formula & space group & system & functional & remark & result & expt. \\
\hline
CuZnAs & P63mc & -4.5% biaxial strain in the (11-20) plane & vdW-DF-cx & - & DOS near EF (about ±0.2 eV) 0.093 states/eV per atom & - \\
rhombohedral Au2Pb5 & R-3m & 0.5 GPa & r²SCAN-L & - & DOS near EF (about ±0.2 eV) 0.537 states/eV per atom & - \\
tetragonal Co4Pd & I4/mmm & -1.5% (100) biaxial strain & GGA-PBEsol & - & DOS near EF (about ±0.2 eV) 1.045 states/eV per atom; spin polarisation near the Fermi level -70.09 %; largest on-site spin moment 1.798 μ_B; total energy per atom referenced to zero strain 6.739 meV atom⁻¹; mean in-plane stress σ∥ (positive = tensile) -6.676 GPa & - \\
monoclinic Ca5Pt4 & C2/m & +1.5% (001) biaxial strain & GGA-PBEsol & doubtful: the k-mesh, or the interpolation on it, may be too coarse & DOS near EF (about ±0.2 eV) 0.304 states/eV per atom & - \\
tetragonal Mn3Ir & I4/mmm & +2.4% (001) biaxial strain & r²SCAN & doubtful & DOS near EF (about ±0.2 eV) 0.733 states/eV per atom; spin polarisation near the Fermi level -20.35 %; largest on-site spin moment 3.191 μ_B & unstrained Mn3Ir (phase not stated): ordered moment 2.6 μB (for Mn) \\
tetragonal YFeGa & P4/nmm & - & MS0 & doubtful: the cells may be in different spin or electronic states, so their differences needn't come from the stated change & DOS near EF (about ±0.2 eV) 0.493 states/eV per atom & - \\
rhombohedral InPbSb & R3m & - & r²SCAN & - & DOS near EF (about ±0.2 eV) 0.370 states/eV per atom & - \\
Mo3Se4Te2 & Cm & at 4.5 GPa & rev-vdW-DF2 & - & DOS near EF (about ±0.2 eV) 0.596 states/eV per atom & - \\
tetragonal MoSiC2 & P-4m2 & 5 GPa & r²SCAN & - & DOS near EF (about ±0.2 eV) 0.686 states/eV per atom; avg. Fermi velocity vF 3.824 10⁵ m/s & - \\
hexagonal YRu2Hg3 & P6/mmm & - & HSE06 & - & DOS near EF (about ±0.2 eV) 0.496 states/eV per atom; spin polarisation near the Fermi level -22.32 %; largest on-site spin moment 1.692 μ_B & - \\
hexagonal Zr3O & P6322 & -1.5% (11-20) biaxial strain & BEEF-vdW & - & DOS near EF (about ±0.2 eV) 0.662 states/eV per atom; total energy per atom referenced to zero strain 5.590 meV atom⁻¹; mean in-plane stress σ∥ (positive = tensile) -3.424 GPa & - \\
tetragonal WRu2Ni3Al4 & P4mm & under uniaxial strain of +3% in the [110] direction & MS0 & - & DOS near EF (about ±0.2 eV) 0.591 states/eV per atom & - \\
Hf2Pt3Cu3 & Pmmm & - & HSE06 & - & DOS near EF (about ±0.2 eV) 0.418 states/eV per atom & - \\
rhombohedral TaNbRuCo3 & R3m & +2.4% biaxial strain in (11-20), no Poisson relaxation & GGA-PBEsol & - & DOS near EF (about ±0.2 eV) 1.520 states/eV per atom; spin polarisation near the Fermi level -5.29 %; largest on-site spin moment 0.418 μ_B; total energy per atom referenced to zero strain 25.33 meV atom⁻¹; mean in-plane stress σ∥ (positive = tensile) 12.64 GPa & - \\
rhombohedral PbMoF6 & R-3m & - & r²SCAN+rVV10 & - & DOS near EF (about ±0.2 eV) 0.917 states/eV per atom; spin polarisation near the Fermi level 100 %; largest on-site spin moment 1.746 μ_B & - \\
cubic Ba2FePbO6 & Fm-3m & 6 GPa & r²SCAN & not the ground state & DOS near EF (about ±0.2 eV) 0.119 states/eV per atom; spin polarisation near the Fermi level 77.56 %; largest on-site spin moment 3.290 μ_B & - \\
orthorhombic CrZrTaC3 & Imm2 & - & GGA-PBEsol & - & DOS near EF (about ±0.2 eV) 0.482 states/eV per atom; spin polarisation near the Fermi level 38.60 %; largest on-site spin moment 1.917 μ_B & - \\
monoclinic Sr2CaGa2As4 & C2/m & - & GGA-PBEsol & - & DOS near EF (about ±0.2 eV) 0.124 states/eV per atom & - \\
hexagonal Zr4GaSiC2 & P-6m2 & +1.2% (10-10) biaxial strain & r²SCAN & - & DOS near EF (about ±0.2 eV) 0.349 states/eV per atom; total energy per atom referenced to zero strain 4.327 meV atom⁻¹; mean in-plane stress σ∥ (positive = tensile) 3.443 GPa & - \\
orthorhombic Pd3Sb2 & Ibam & - & GGA-PBEsol & - & DOS near EF (about ±0.2 eV) 0.399 states/eV per atom; modulus of rigidity (Hill average) 32.35 GPa; VRH Young's modulus 89.45 GPa; ν (Hill average) 0.383; speed of sound (longitudinal, polycrystalline) 4.117 km/s; transverse sound velocity vt of the polycrystalline aggregate 1.795 km/s & - \\
NbW2CN2 & Amm2 & - & r²SCAN & - & DOS near EF (about ±0.2 eV) 0.315 states/eV per atom & - \\
Sc3Au2Al4 & C2/m & - & PBEsol+D3(BJ)-ATM & - & DOS near EF (about ±0.2 eV) 0.665 states/eV per atom & - \\
orthorhombic Cr2B3 & Cmcm & sheared by +3.6% between the [100] and [001] axes & GGA-PBEsol & - & DOS near EF (about ±0.2 eV) 0.630 states/eV per atom; total energy per atom referenced to zero strain 7.420 meV atom⁻¹; shear component of the stress tensor 8.651 GPa & - \\
tetragonal Au5Al & P4/mmm & +1.6% biaxial strain in (001), no Poisson relaxation & MS0 & - & DOS near EF (about ±0.2 eV) 0.287 states/eV per atom; total energy per atom referenced to zero strain 7.991 meV atom⁻¹; mean in-plane stress σ∥ (positive = tensile) 4.533 GPa & - \\